First-principles data

Crystal  Space group  Method  Result  measured
anatase titanium dioxide  No. 141  DFT-PBEsol  calculated band gap 2.11 eV  band gap = 3.2 eV (anatase, bulk value)
LaZnSi  No. 187  HSEsol  density of states within about 0.4 eV of the Fermi level 0.527 states/eV per atom  -